1. Ga2AlP3 (space group P3m1), -1.2% (0001) biaxial strain: DFT-PBEsol frequency of the lowest Γ-point optical mode (negative values denote imaginary frequencies) 50.13 cm⁻¹